Computed values

Task: estimate the DFT-r2SCAN result for anti-CdI2-type Ti2O (P-3m1).
Answer: volume 12.1 Å^3/atom

Q: What does DFT-r2SCAN give for Cu8Au(BC4N4)7(CN)4 (P-42m)?
A: The net magnetic moment μ is 0.00 μB/atom.

Q: What does r²SCAN+rVV10 give for Sn3Sc10Sb3 (P-62m, No. 189)?
A: The E_f is -0.89 eV atom⁻¹.

Task: estimate the DFT-r2SCAN result for Sr2GeSe4 (Ama2).
Answer: net magnetic moment μ 0.00 μB/atom

Q: What does r²SCAN+rVV10 give for Fe2ThSiC (Cmcm, No. 63)?
A: The volumetric mass density is 8.64 g/cc, the decomposition energy (negative if stable) is -36 meV per atom, the energy of cohesion is 6.18 eV atom⁻¹ and the DOS(EF) is 0.14 per eV per atom.

Q: What does DFT-r2SCAN give for KV3O8 (P21/m)?
A: The volume is 13.3 Å^3/atom.

Q: What does DFT-HSE06 give for Ga2SiTe (I-42d, No. 122)?
A: The computed smallest valence-to-conduction band separation at the same k-point is 1.56 eV and the bandgap calculated with spin–orbit coupling (SOC) is 1.29 eV.

Q: What does DFT-r2SCAN give for WV7Ca12O32 (P1, No. 1) (remark: the magnetic order is undecided)?
A: The net magnetic moment μ is 0.02 μB/atom.

Q: What does rev-vdW-DF2 give for a rhombohedral antimony(01-15) slab (R-3m, No. 166)?
A: The vacuum work function is 4.56 eV.
Experimentally, Sb (R-3m) has a work function of 4.7 eV.

Q: What does DFT-r2SCAN give for Al8Mg8SbO8N7 (P1, No. 1)?
A: The volumetric mass density is 3.31 g/cc, the decomposition energy (negative if stable) is 217 meV per atom and the energy of cohesion is 5.17 eV atom⁻¹.

Task: estimate the r²SCAN+rVV10 result for a La2N(10-14) slab (R-3m, No. 166).
Answer: surface energy γ 0.83 J/m²

Task: estimate the the study of adsorption in BEEF-vdW (on RPBE's structures) result for a Ni2Mn(113) slab (P4/mmm, No. 123) (slab: large).
Answer: standard deviation of the hydrogen adsorption energy over the BEEF-vdW ensemble 0.08 eV, standard deviation of the nitrogen adsorption energy over the BEEF-vdW ensemble 0.27 eV and BEEF-vdW ensemble standard deviation of E_ads(H) − E_ads(N) 0.22 eV

Task: estimate the r²SCAN+rVV10 result for the (001) facet of KSH (potassium hydrosulfide) (P21/m, No. 11).
Answer: surface energy γ 0.20 J/m²

Task: estimate the DFT-HSE06 result for NbTiPmO6 (P312, No. 149) (remark: 4f moments left out).
Answer: net magnetic moment μ 0.00 μB/atom

Q: What does r²SCAN+rVV10 give for Sn3LiTe4 (Cmmm, No. 65)?
A: The shear modulus G is 21 GPa and the Young modulus is 54 GPa.

Task: estimate the DFT-r2SCAN result for scheelite gadolinium tantalate.
Answer: E_f -3.50 eV atom⁻¹

Task: estimate the DFT-r2SCAN result for GaCuTi2 (P4/mmm, No. 123).
Answer: E_f -0.34 eV atom⁻¹

Task: estimate the r²SCAN+U+rVV10 result for Cr8Mg3CuF48 (P-1, No. 2) (remark: the magnetic order is undecided).
Answer: maximum atomic magnetic moment μ_max 0.93 μ_B, μ_0M_s 0.12 T and ferromagnetic stabilization energy relative to the lowest competing magnetic order -8 meV per magnetic atom

Task: estimate the QSGW result for Zn4MgS5 (P3m1, No. 156).
Answer: minimum vertical gap Eg,dir in qsGW 4.48 eV

Q: What does DFT-r2SCAN give for CaPd6Bi (P4/mmm)?
A: The volume is 17.1 Å^3/atom.

Task: estimate the DFT-r2SCAN result for an AlFeV6(201) slab (Pm-3, No. 200).
Answer: surface energy γ 2.77 J/m²

Task: estimate the r²SCAN+rVV10 result for ferroelectric strontium bismuth tantalate.
Answer: volumetric mass density 8.82 g/cc, decomposition energy (negative if stable) -24 meV per atom and energy of cohesion 6.15 eV atom⁻¹
As measured, SrBi2Ta2O9 (Cmc21) has a density of 8.785 g/cm³ (orthorhombic layered perovskite, theoretical density from lattice constants).

Task: estimate the DFT-r2SCAN result for a Sn2AgLi2(101) slab (I41/amd, No. 141).
Answer: adsorption energy E_ads of H at the r2SCAN level -0.01 eV, adsorption energy E_ads of Cl at the r2SCAN level -1.42 eV and r2SCAN adsorption energy of H relative to that of Cl 1.41 eV

Q: What does band alignment (HSE06, as a correction to r²SCAN+rVV10) give for a scheelite-type silver pertechnetate(112) slab (remark: about 0.6 eV less on a face of like energy)?
A: The HSE06 valence band offset Ev(rutile TiO2) − Ev(material) is -0.31 eV.